Relaxed structures from a DFT study of Fe on Si's site at the C core of the 90° Shockley partial in SiC (F-43m)

They can include metastable forms and reference structures, such as a clean host or a free molecule. Learned potentials proposed many of the starting structures, and made any amorphous part.

The defect in the perfect supercell (C288FeSi287, charge +2, net moment 2 μB), relaxed in r2SCAN:
576
Lattice="16.0065 -15.0911 0 16.0065 15.0911 0 0 0 12.3218" pbc="T T T"
C 16.008 -13.204 0
Si 17.788 -12.575 0
C 12.45 -10.691 0
C 17.787 -10.688 0
Si 14.229 -10.06 0
Si 19.563 -10.062 0.001
C 8.893 -8.176 0
C 14.229 -8.175 0
C 19.567 -8.173 -0.001
Si 10.672 -7.546 0
Si 16.006 -7.545 0
Si 21.341 -7.549 0.004
C 10.671 -5.66 0
C 16.008 -5.659 -0.001
Si 7.116 -5.032 0
Si 12.449 -5.031 0
Si 17.782 -5.028 -0.001
Si 23.111 -5.009 0.037
C 7.114 -3.145 0
C 12.45 -3.145 0
C 17.785 -3.143 0
C 23.114 -3.139 0.003
C 28.462 -3.139 0.004
Si 3.562 -2.515 0
Si 8.893 -2.518 0
Si 14.226 -2.516 0
Si 19.556 -2.511 0.001
Si 24.876 -2.513 0.036
C 3.558 -0.629 0
C 8.893 -0.63 0
C 14.227 -0.629 0
C 19.562 -0.628 0
C 30.237 -0.627 0
Si 0.007 0.004 0.001
Si 5.337 -0.003 0
Si 10.671 -0.005 0
Si 16.004 0 0
Si 21.336 0.005 0.001
Si 26.681 0.003 0.004
C 5.335 1.886 0
C 10.671 1.885 0
C 16.006 1.887 0
C 21.341 1.887 0
C 26.678 1.883 -0.001
Si 7.113 2.507 0
Si 12.45 2.508 0
Si 17.784 2.516 0
Si 23.119 2.517 0
Si 28.458 2.517 0.001
C 7.113 4.399 0
C 12.45 4.401 0.001
C 17.784 4.402 0
C 23.121 4.4 -0.001
Si 8.89 5.01 0.003
Si 14.231 5.026 0
Si 19.564 5.031 0
Si 24.899 5.031 0
C 8.89 6.91 0.004
C 14.227 6.917 0
C 19.563 6.917 0
Si 16.012 7.544 0
Si 21.343 7.545 0
C 10.671 9.432 -0.001
C 16.008 9.432 0.001
C 21.342 9.431 0
Si 17.793 10.062 0.001
C 17.786 11.948 0
Si 14.247 12.586 0.003
Si 15.12 -12.573 1.541
C 15.118 -10.689 1.54
C 20.453 -10.69 1.54
Si 11.561 -10.06 1.54
Si 16.896 -10.06 1.54
C 11.561 -8.175 1.54
C 16.898 -8.174 1.54
C 22.232 -8.175 1.54
Si 8.004 -7.546 1.54
Si 13.339 -7.545 1.54
Si 18.673 -7.546 1.541
C 8.003 -5.66 1.54
C 13.34 -5.66 1.54
C 18.678 -5.659 1.538
C 24.006 -5.661 1.546
Si 9.782 -5.032 1.54
Si 15.116 -5.03 1.54
Si 20.448 -5.025 1.547
C 4.447 -3.145 1.54
C 9.782 -3.145 1.54
C 15.117 -3.144 1.54
C 20.451 -3.143 1.541
C 25.789 -3.139 1.546
Si 6.227 -2.517 1.54
Si 11.56 -2.517 1.54
Si 16.892 -2.514 1.54
Si 27.573 -2.505 1.548
C 0.89 -0.628 1.54
C 6.225 -0.63 1.54
C 11.56 -0.629 1.54
C 16.895 -0.628 1.54
C 22.23 -0.627 1.541
C 27.568 -0.629 1.541
Si 2.671 0 1.54
Si 8.004 -0.004 1.54
Si 13.338 -0.002 1.54
Si 18.67 0.003 1.54
Si 24.004 0.003 1.547
Si 29.35 0.006 1.542
C 2.668 1.887 1.54
C 8.003 1.885 1.54
C 13.338 1.887 1.541
C 18.673 1.887 1.54
C 24.011 1.884 1.538
C 29.346 1.887 1.54
Si 4.446 2.513 1.541
Si 9.781 2.507 1.541
Si 15.117 2.514 1.54
Si 20.451 2.518 1.54
Si 25.789 2.518 1.541
C 9.781 4.4 1.541
C 15.116 4.403 1.54
C 20.452 4.402 1.54
C 25.789 4.4 1.54
Si 6.222 5.024 1.542
Si 11.558 5.02 1.538
Si 16.897 5.03 1.54
Si 22.231 5.031 1.54
C 11.557 6.925 1.538
C 16.894 6.918 1.541
C 22.231 6.916 1.54
Si 7.996 7.537 1.548
Si 13.343 7.543 1.537
Si 18.677 7.546 1.54
C 13.33 9.432 1.538
C 18.674 9.432 1.541
Si 15.127 10.066 1.538
Si 20.456 10.06 1.54
C 15.119 11.949 1.541
Si 16.904 12.579 1.541
Si 25.758 -5.009 1.564
Si 22.217 -2.505 1.551
C 16.007 -13.204 3.08
Si 17.786 -12.576 3.081
C 12.451 -10.69 3.08
C 17.786 -10.69 3.08
Si 14.229 -10.059 3.08
Si 19.562 -10.063 3.081
C 8.893 -8.176 3.08
C 14.229 -8.175 3.08
C 19.564 -8.175 3.08
Si 10.672 -7.546 3.08
Si 16.006 -7.545 3.08
Si 21.337 -7.548 3.083
C 10.672 -5.66 3.08
C 16.008 -5.659 3.079
C 21.34 -5.659 3.081
Si 7.115 -5.032 3.08
Si 12.45 -5.031 3.08
Si 17.782 -5.029 3.081
Si 23.108 -5.027 3.091
C 7.114 -3.145 3.08
C 12.45 -3.144 3.08
C 17.784 -3.144 3.08
C 23.119 -3.143 3.081
C 28.456 -3.142 3.08
Si 3.56 -2.515 3.08
Si 8.893 -2.518 3.08
Si 14.226 -2.516 3.08
Si 19.556 -2.511 3.082
Si 24.892 -2.504 3.091
C 3.557 -0.629 3.08
C 8.893 -0.63 3.08
C 14.227 -0.628 3.081
C 19.562 -0.628 3.08
C 24.899 -0.627 3.081
C 30.235 -0.628 3.08
Si 0.004 0.003 3.081
Si 5.337 -0.002 3.08
Si 10.671 -0.004 3.08
Si 16.004 0 3.08
Si 21.336 0.006 3.082
Si 26.679 0.006 3.083
C 5.335 1.886 3.08
C 10.671 1.886 3.081
C 16.006 1.888 3.081
C 21.342 1.887 3.08
C 26.678 1.886 3.08
Si 7.113 2.51 3.081
Si 12.448 2.512 3.08
Si 17.784 2.516 3.08
Si 23.119 2.517 3.081
Si 28.458 2.519 3.081
C 7.114 4.401 3.08
C 12.447 4.407 3.08
C 17.784 4.403 3.081
C 23.121 4.4 3.079
Si 8.889 5.023 3.082
Si 14.228 5.029 3.08
Si 19.564 5.031 3.08
Si 24.9 5.031 3.08
C 8.891 6.916 3.08
C 14.224 6.92 3.079
C 19.562 6.917 3.081
Si 10.665 7.542 3.082
Si 16.008 7.545 3.08
Si 21.343 7.545 3.08
C 10.671 9.432 3.076
C 16.001 9.433 3.08
C 21.341 9.431 3.081
Si 12.451 10.068 3.082
Si 17.788 10.062 3.08
C 17.785 11.947 3.081
Si 14.234 12.581 3.082
Si 15.119 -12.574 4.62
C 15.118 -10.689 4.621
C 20.453 -10.69 4.62
Si 11.562 -10.059 4.621
Si 16.896 -10.061 4.62
C 11.562 -8.175 4.62
C 16.897 -8.174 4.62
C 22.231 -8.175 4.62
Si 8.004 -7.546 4.62
Si 13.339 -7.545 4.62
Si 18.671 -7.547 4.62
C 8.004 -5.66 4.62
C 13.34 -5.66 4.62
C 18.674 -5.659 4.62
C 24.008 -5.66 4.62
Si 9.783 -5.032 4.62
Si 15.117 -5.03 4.62
Si 20.444 -5.028 4.62
Si 25.777 -5.022 4.62
C 4.446 -3.145 4.62
C 9.782 -3.145 4.62
C 15.117 -3.144 4.62
C 20.451 -3.143 4.62
C 25.788 -3.142 4.62
Si 6.226 -2.517 4.62
Si 11.56 -2.517 4.62
Si 16.892 -2.514 4.62
Si 22.223 -2.509 4.62
Si 27.569 -2.508 4.62
C 0.89 -0.628 4.62
C 6.225 -0.63 4.62
C 11.56 -0.629 4.62
C 16.895 -0.628 4.62
C 22.23 -0.627 4.62
C 27.567 -0.628 4.621
Si 2.67 0 4.62
Si 8.004 -0.004 4.62
Si 13.337 -0.001 4.62
Si 18.67 0.003 4.62
Si 24.006 0.008 4.621
Si 29.349 0.005 4.62
C 2.668 1.886 4.62
C 8.003 1.886 4.62
C 13.337 1.89 4.62
C 18.674 1.888 4.62
C 24.01 1.887 4.621
C 29.346 1.887 4.621
Si 4.446 2.513 4.62
Si 9.781 2.51 4.62
Si 15.117 2.515 4.62
Si 20.451 2.518 4.62
Si 25.789 2.519 4.621
C 9.781 4.402 4.62
C 15.115 4.405 4.62
C 20.453 4.402 4.62
C 25.789 4.401 4.62
Si 6.222 5.026 4.62
Si 11.557 5.028 4.62
Si 16.896 5.031 4.62
Si 22.232 5.031 4.62
C 11.557 6.921 4.62
C 16.892 6.918 4.62
C 22.232 6.915 4.621
Si 7.997 7.541 4.62
Si 13.338 7.546 4.62
Si 18.675 7.546 4.62
C 13.334 9.434 4.62
C 18.671 9.432 4.62
Si 15.119 10.064 4.62
Si 20.454 10.06 4.62
C 15.117 11.948 4.62
Si 16.9 12.578 4.62
Si 23.108 -5.027 6.15
Si 24.892 -2.504 6.15
C 16.007 -13.204 6.161
Si 17.786 -12.576 6.16
C 12.451 -10.69 6.161
C 17.786 -10.69 6.161
Si 14.229 -10.059 6.161
Si 19.562 -10.063 6.16
C 8.893 -8.176 6.161
C 14.229 -8.174 6.161
C 19.564 -8.175 6.161
Si 10.672 -7.546 6.161
Si 16.006 -7.545 6.161
Si 21.337 -7.548 6.159
C 10.672 -5.66 6.161
C 16.008 -5.659 6.162
C 21.34 -5.659 6.16
Si 7.115 -5.032 6.16
Si 12.45 -5.031 6.161
Si 17.782 -5.029 6.16
C 7.114 -3.145 6.161
C 12.45 -3.145 6.161
C 17.784 -3.144 6.161
C 23.119 -3.143 6.16
C 28.456 -3.142 6.161
Si 3.56 -2.515 6.16
Si 8.893 -2.518 6.161
Si 14.226 -2.516 6.161
Si 19.556 -2.511 6.159
C 3.557 -0.629 6.161
C 8.893 -0.63 6.161
C 14.227 -0.628 6.16
C 19.562 -0.628 6.161
C 24.899 -0.627 6.16
C 30.235 -0.628 6.161
Si 0.004 0.003 6.16
Si 5.337 -0.002 6.16
Si 10.671 -0.004 6.16
Si 16.004 0 6.16
Si 21.336 0.006 6.159
Si 26.679 0.006 6.159
C 5.335 1.886 6.161
C 10.671 1.886 6.16
C 16.006 1.888 6.16
C 21.342 1.887 6.161
C 26.678 1.886 6.161
Si 7.113 2.51 6.16
Si 12.448 2.512 6.161
Si 17.784 2.516 6.16
Si 23.119 2.517 6.16
Si 28.458 2.519 6.16
C 7.114 4.401 6.16
C 12.447 4.407 6.161
C 17.784 4.403 6.16
C 23.122 4.4 6.162
Si 8.889 5.023 6.159
Si 14.228 5.029 6.161
Si 19.564 5.031 6.161
Si 24.9 5.031 6.161
C 8.891 6.916 6.161
C 14.224 6.92 6.161
C 19.562 6.917 6.16
Si 10.665 7.542 6.159
Si 16.008 7.545 6.161
Si 21.343 7.545 6.161
C 10.671 9.432 6.165
C 16.001 9.433 6.161
C 21.341 9.431 6.16
Si 12.451 10.068 6.159
Si 17.788 10.062 6.161
C 17.785 11.947 6.16
Si 14.234 12.581 6.159
Si 15.12 -12.573 7.7
C 15.118 -10.689 7.701
C 20.453 -10.69 7.701
Si 11.561 -10.06 7.701
Si 16.896 -10.06 7.701
C 11.561 -8.175 7.701
C 16.898 -8.174 7.702
C 22.232 -8.175 7.7
Si 8.004 -7.546 7.701
Si 13.339 -7.545 7.701
Si 18.673 -7.546 7.7
C 8.003 -5.66 7.701
C 13.34 -5.66 7.701
C 18.678 -5.659 7.703
C 24.006 -5.661 7.694
Si 9.782 -5.032 7.701
Si 15.116 -5.03 7.701
Si 20.448 -5.025 7.694
Si 25.758 -5.009 7.677
C 4.447 -3.145 7.701
C 9.782 -3.145 7.701
C 15.117 -3.144 7.701
C 20.451 -3.143 7.7
C 25.789 -3.139 7.695
Si 6.227 -2.517 7.701
Si 11.56 -2.517 7.701
Si 16.892 -2.514 7.701
Si 22.217 -2.505 7.69
Si 27.573 -2.505 7.693
C 0.89 -0.628 7.701
C 6.225 -0.63 7.701
C 11.56 -0.629 7.701
C 16.895 -0.628 7.701
C 22.23 -0.627 7.7
C 27.568 -0.629 7.7
Si 2.671 0 7.701
Si 8.004 -0.004 7.701
Si 13.338 -0.002 7.7
Si 18.67 0.003 7.701
Si 24.004 0.003 7.694
Si 29.35 0.006 7.699
C 2.668 1.887 7.701
C 8.003 1.885 7.701
C 13.338 1.887 7.7
C 18.673 1.887 7.701
C 24.011 1.884 7.704
C 29.346 1.887 7.701
Si 4.446 2.513 7.7
Si 9.781 2.507 7.7
Si 15.117 2.514 7.7
Si 20.451 2.518 7.701
Si 25.789 2.517 7.7
C 9.781 4.4 7.7
C 15.116 4.403 7.7
C 20.452 4.402 7.701
C 25.789 4.4 7.702
Si 6.222 5.024 7.699
Si 11.558 5.02 7.703
Si 16.897 5.03 7.7
Si 22.231 5.031 7.701
C 11.557 6.925 7.703
C 16.894 6.918 7.7
C 22.231 6.916 7.701
Si 7.996 7.537 7.693
Si 13.343 7.543 7.704
Si 18.677 7.546 7.701
C 13.33 9.432 7.703
C 18.674 9.432 7.7
Si 15.127 10.066 7.703
Si 20.456 10.06 7.7
C 15.119 11.949 7.7
Si 16.904 12.579 7.7
C 16.008 -13.204 9.241
Si 17.788 -12.575 9.241
C 12.45 -10.691 9.241
C 17.787 -10.688 9.241
Si 14.229 -10.06 9.241
Si 19.563 -10.062 9.24
C 8.893 -8.176 9.241
C 14.229 -8.175 9.241
C 19.567 -8.173 9.242
Si 10.672 -7.546 9.241
Si 16.006 -7.545 9.241
Si 21.341 -7.549 9.237
C 10.671 -5.66 9.241
C 16.008 -5.659 9.242
C 21.349 -5.66 9.246
Si 7.116 -5.032 9.241
Si 12.449 -5.031 9.241
Si 17.782 -5.029 9.242
Si 23.111 -5.009 9.204
C 7.114 -3.145 9.241
C 12.45 -3.145 9.241
C 17.785 -3.143 9.241
C 23.114 -3.139 9.238
C 28.462 -3.139 9.238
Si 3.562 -2.515 9.241
Si 8.893 -2.518 9.241
Si 14.226 -2.516 9.241
Si 19.556 -2.511 9.24
Si 24.876 -2.513 9.205
C 3.558 -0.629 9.241
C 8.893 -0.63 9.241
C 14.227 -0.629 9.241
C 19.563 -0.628 9.241
C 24.902 -0.634 9.246
C 30.237 -0.627 9.241
Si 0.007 0.004 9.241
Si 5.337 -0.003 9.241
Si 10.671 -0.005 9.241
Si 16.004 0 9.241
Si 21.336 0.005 9.24
Si 26.681 0.003 9.237
C 5.335 1.886 9.241
C 10.671 1.885 9.241
C 16.006 1.887 9.241
C 21.341 1.887 9.241
C 26.678 1.883 9.242
Si 7.113 2.507 9.241
Si 12.45 2.508 9.241
Si 17.784 2.516 9.241
Si 23.119 2.517 9.242
Si 28.458 2.517 9.24
C 7.113 4.399 9.241
C 12.45 4.4 9.24
C 17.784 4.402 9.241
C 23.121 4.4 9.242
Si 8.89 5.009 9.238
Si 14.231 5.026 9.241
Si 19.564 5.031 9.241
Si 24.899 5.031 9.241
C 8.89 6.909 9.237
C 14.227 6.917 9.241
C 19.563 6.917 9.241
Si 16.012 7.544 9.241
Si 21.343 7.545 9.241
C 10.671 9.432 9.242
C 16.008 9.432 9.24
C 21.342 9.431 9.241
Si 17.793 10.062 9.241
C 17.786 11.948 9.241
Si 14.247 12.586 9.238
Si 10.663 7.503 9.254
Si 12.487 10.082 9.254
Si 15.121 -12.575 10.781
C 15.118 -10.69 10.781
C 20.455 -10.686 10.781
Si 11.561 -10.06 10.781
Si 16.896 -10.061 10.781
C 11.561 -8.176 10.781
C 16.898 -8.174 10.781
C 22.235 -8.167 10.781
Si 8.004 -7.546 10.781
Si 13.339 -7.546 10.781
Si 18.674 -7.545 10.781
C 8.003 -5.66 10.781
C 13.34 -5.66 10.781
C 18.678 -5.658 10.781
C 24.011 -5.659 10.781
Si 9.782 -5.032 10.781
Si 15.116 -5.03 10.781
Si 20.448 -5.025 10.781
Fe 25.787 -5.029 10.781
C 4.447 -3.144 10.781
C 9.782 -3.145 10.781
C 15.117 -3.144 10.781
C 20.453 -3.143 10.781
C 25.789 -3.144 10.781
Si 6.227 -2.517 10.781
Si 11.56 -2.518 10.781
Si 16.892 -2.514 10.781
Si 22.218 -2.506 10.781
Si 27.612 -2.513 10.781
C 0.891 -0.627 10.781
C 6.225 -0.63 10.781
C 11.56 -0.63 10.781
C 16.895 -0.628 10.781
C 22.23 -0.629 10.781
C 27.562 -0.634 10.781
Si 2.672 0.001 10.781
Si 8.004 -0.005 10.781
Si 13.338 -0.003 10.781
Si 18.67 0.003 10.781
Si 24.003 0.003 10.781
Si 29.357 0.003 10.781
C 2.669 1.888 10.781
C 8.003 1.885 10.781
C 13.338 1.886 10.781
C 18.673 1.887 10.781
C 24.011 1.883 10.781
C 29.344 1.884 10.781
Si 4.448 2.513 10.781
Si 9.781 2.505 10.781
Si 15.117 2.513 10.781
Si 20.45 2.518 10.781
Si 25.789 2.516 10.781
C 9.781 4.399 10.781
C 15.117 4.402 10.781
C 20.452 4.402 10.781
C 25.789 4.399 10.781
Si 6.227 5.019 10.781
Si 11.564 5.01 10.781
Si 16.898 5.03 10.781
Si 22.231 5.031 10.781
C 11.564 6.91 10.781
C 16.895 6.917 10.781
C 22.231 6.916 10.781
Si 8.017 7.503 10.781
Si 13.35 7.538 10.781
Si 18.677 7.545 10.781
C 13.347 9.431 10.781
C 18.674 9.432 10.781
Si 15.138 10.064 10.781
Si 20.456 10.06 10.781
C 15.12 11.949 10.781
Si 16.906 12.58 10.781
C 21.349 -5.66 12.317
C 24.902 -0.634 12.317
Si 10.663 7.503 12.309
Si 12.487 10.082 12.309
